At the HSE06 on r2SCAN geometries level, an O atom (bonded to 1 In and 2 Ga; 2.96 Å from the defect) at interstitial H (charge -1; as a hydroxyl; nearest metals Zn at 2.5 Å, Ga at 2.7 Å, In at 2.9 Å, Ga at 3.3 Å and Ga at 3.6 Å) in amorphous InGaZnO₄ with a low mass density of 5.24 g cm⁻³ (remark: such values missed their lab check; a learned potential made the glass; metals trap two of the electrons, and in HSE06 such forms are almost never as stable as charge +1; includes a lasting rearrangement of the glass) shows a quadrupole coupling C_Q of ¹⁷O of 6.07 MHz.